First-principles data

theta-alumina, Al vacancy (VAl), charge +1, spin 1, on the Al site with 4 O at a mean 1.77 Å, about C1 symmetry, nucleus: Al with 5 O at 1.79 to 1.95 Å, part of the defect, 3.49 Å from the atom with the most spin by DD-PBE0 on HSE06 geometries (remark: the state is in doubt; the isotropic part lacks core polarization) -> isotropic ²⁷Al HFCC -1.16 MHz, ²⁷Al anisotropic hyperfine constant b (A∥ = a + 2b) 0.55 MHz
aluminum nitride, N-on-Al antisite (NAl), charge -2, spin 1, about Cs symmetry, nucleus: Al with 4 N at 1.86 to 1.92 Å, 2.89 Å from the atom with the most spin by DD-PBE0 on HSE06 geometries (remark: the isotropic part lacks core polarization) -> isotropic ²⁷Al HFCC 33.7 MHz, ²⁷Al anisotropic hyperfine constant b (A∥ = a + 2b) 3.56 MHz